Calculated properties

At the optB88-vdW//rev-vdW-DF2 level, the reaction AlF* + H* → Al* + HF* on Ru(0001) (remark: the same calculation in rev-vdW-DF2 missed its lab check; only an estimate, as no saddle converged; the top lies below the separated reactants or products) shows an E_TS − E_IS, with the reactants adsorbed separately as the initial state of 2.41 eV.